First-principles data

Task: estimate the r2SCAN+rVV10 result for an m-HfO$_2$ (100) slab in vacuum (P21/c, 6 cation layers) (surface loading of 1 HCl for every 27 Å² of each face) (remark: not checked against measurements).
Answer: mean bond distance for surface chlorine with 1 nearest-neighbour cation 2.44 Å, ⟨q$_{Bader}$⟩ for surface Cl coordinated by 1 cation -0.66 e, mean d(M–O_2c) at the surface 1.94 Å, average Bader charge of 2-fold coordinated surface O -1.19 e, mean d(M–O_4c) at the surface 2.20 Å and average Bader charge of 4-fold coordinated surface O -1.37 e

Task: estimate the r2SCAN+rVV10 result for an isolated slab of 6 cation layers cleaved from bulk brookite TiO$_2$ parallel to (100) (planes indexed using lattice constants 9.2, 5.4, 5.1 Å, after adsorption of 1 HCl on each face of the 28 Å² cell) (remark: not checked against measurements).
Answer: mean bond distance for surface chlorine with 1 nearest-neighbour cation 2.32 Å, ⟨q$_{Bader}$⟩ for surface Cl coordinated by 1 cation -0.60 e, mean d(M–O_2c) at the surface 1.81 Å, average Bader charge of 2-fold coordinated surface O -1.02 e, mean d(M–O_3c) at the surface 1.95 Å and average Bader charge of 3-fold coordinated surface O -1.16 e

Task: estimate the r2SCAN+rVV10 result for a free-standing (11$\bar{2}$0)-cut membrane of corundum-structured Al$_2$O$_3$ (R$\bar{3}$c) comprising 6 cationic layers (planes indexed using lattice constants 4.8, 4.8, 13.0 Å, after adsorption of 2 HCl on each face of the 36 Å² cell) (remark: not checked against measurements).
Answer: mean bond distance for surface chlorine with 1 nearest-neighbour cation 2.22 Å, ⟨q$_{Bader}$⟩ for surface Cl coordinated by 1 cation -0.79 e, mean d(M–Cl_2c) at the surface 2.40 Å, average Bader charge of 2-fold coordinated surface Cl -0.82 e, mean d(M–O_3c) at the surface 1.80 Å and average Bader charge of 3-fold coordinated surface O -1.64 e

Task: estimate the r2SCAN+rVV10 result for a slab model of the orthorhombic Pca21 ZrO$_2$ (110) surface (free-standing, 8 cation layers) (polar axis along c, 3 HCl adsorbed on each surface per 37 Å² cell) (remark: not checked against measurements).
Answer: mean bond distance for surface chlorine with 1 nearest-neighbour cation 2.53 Å, ⟨q$_{Bader}$⟩ for surface Cl coordinated by 1 cation -0.66 e, mean d(M–Cl_2c) at the surface 2.62 Å, average Bader charge of 2-fold coordinated surface Cl -0.69 e, mean d(M–O_3c) at the surface 2.09 Å and average Bader charge of 3-fold coordinated surface O -1.30 e

Q: What does r2SCAN+rVV10 give for a slab model of the orthorhombic Pca21 Hf$_{0.5}$Zr$_{0.5}$O$_2$ (001) surface (free-standing, 6 cation layers) (alternating hafnium and zirconium planes, polar c axis, 1 HCl taken up for every 26 Å² of each face, faces designated by the polarization as cut) (remark: not checked against measurements; the film left that phase as it relaxed, and what it became depends on the search)?
A: The mean bond length of Cl bound to 1 cation (at the polarization's negative face) is 2.47 Å, the mean Bader charge of Cl bound to 1 cation (at the polarization's negative face) is -0.65 e, the mean M–(μ_2-O) bond distance on the face with negative bound charge is 1.94 Å, the average Bader charge of O bonded to 2 cations at the negative polar face is -1.18 e, the mean M–(μ_4-O) bond distance on the face with negative bound charge is 2.20 Å and the average Bader charge of O bonded to 4 cations at the negative polar face is -1.37 e.